DFT results

Compound & Space group & System & Theory & Result \\
\hline
tetragonal Ge2 Ru1 Zr2 & P4/mbm & uniaxially strained by +0.5% along [110] & r2SCAN & lattice constant a 6.488 Å; lattice constant c 4.161 Å; density 8.132 g/cm³; mean distance to the nearest neighbour 2.592 Å; shortest distance from Zr to its first shell of neighbours 2.709 Å; longest distance from Zr to its first shell of neighbours 3.399 Å \\
tetragonal Br6 Cs2 Hg1 Pd1 & I4/mmm & uniaxially strained by -2% along [100] & LDA & computed band gap 1.27 eV \\
triclinic C6H10Cl4N4Sn & P-1 & - & r2SCAN+D3(BJ) & hole mass (harmonic mean over directions) 1.496 m_e \\
UIrSi2 & Immm & - & PET-OMat-S (machine-learned potential) & shear modulus (Hill average) 54.35 GPa; Young's modulus (Hill average) 145.4 GPa; Poisson's ratio (Hill average) 0.338; longitudinal speed of sound in a polycrystal 4.411 km/s; transverse speed of sound in a polycrystal 2.181 km/s; elastic Debye temperature 279.8 K \\
tetragonal Pt5 Sb1 Sn1 & P4/mmm & external pressure of 6 GPa & OFR2 & density of states within about 0.2 eV of the Fermi level 0.409 states/eV per atom \\
tetragonal Al2 Co1 Cu1 Mo2 Pt2 & P-4m2 & fixed Ti2CoPt2CuAl2 cell & PBEsol & magnetic moment 0.12 μB per atom \\
tetragonal Bi1 K1 Nb2 O6 & I-42m & - & r2SCAN & volume 13.0 Å³ per atom \\
trigonal Cd2 Hg1 Mg1 Te4 & P3m1 & ordering with P3m1 symmetry, 30% of pairs unlike & BEEF-vdW & computed band gap 0.29 eV \\
monoclinic Ba1 Ca1 Cu8 P4 & C2/m & biaxially strained by +0.75% in the (100) plane & r2SCAN & computed band gap 0.00 eV \\
C11b niobium disilicide & - & - & LDA & density of states within about 0.2 eV of the Fermi level 0.315 states/eV per atom; mean Fermi velocity 6.757 10⁵ m/s \\
tetragonal Cl4 I2 K2 Te1 & I4/mmm & - & LDA & computed band gap 1.32 eV \\
rhombohedral Sc4 Se3 Te3 & R-3m & biaxially strained by +1.5% in the (0001) plane & HSE06+D3 & computed band gap 1.27 eV \\
trigonal Mg1 S4 Se2 Zn5 & P3m1 & external pressure of 4 GPa & DD-r2SCANH & computed band gap 3.42 eV \\
cubic Ga1 Pd1 Rh1 Ti1 & F-43m & - & r2SCAN & formation energy -0.76 eV per atom \\
SrIrPdO6 & P312 & - & PET-OMat-S (machine-learned potential) & shear modulus (Hill average) 36.51 GPa; Young's modulus (Hill average) 96.38 GPa; elastic constant C11 179.7 GPa; elastic constant C12 94.15 GPa; elastic constant C13 56.00 GPa; elastic constant C33 94.22 GPa \\
monoclinic Ag5 Cu3 & P2/m & biaxially strained by -0.8% in the (001) plane & PBEsol & density of states within about 0.2 eV of the Fermi level 0.294 states/eV per atom; energy relative to the unstrained cell 1.087 meV/atom; mean in-plane stress, positive in tension -1.259 GPa \\